Calculated properties

- Al8SbAs7 in F-43m, No. 216, Ge_As center, an ordered alloy, on the 24g site with 4 Al neighbours at a mean 2.47 Å: DFT (r2SCAN) Bader charge on Ge for defect charge state q = 0 -2.13 e, Bader charge on Ge for defect charge state q = -1 -2.35 e
- Mg3CdTe4 in P-43m, Ge on Cd's site, an ordered alloy: r2SCAN+rVV10 Bader charge on Ge for defect charge state q = +2 0.54 e, Bader charge on Ge for defect charge state q = +1 0.50 e, Bader charge on Ge for defect charge state q = 0 0.51 e